Computed values

Fe6Sc2N in P4/mmm, on the lattice of Fe6Ga2N / HLE17 / density of states within about 0.2 eV of the Fermi level 0.604 states/eV per atom / spin polarisation near the Fermi level -72.65 % / largest spin moment on one atom 2.342 μB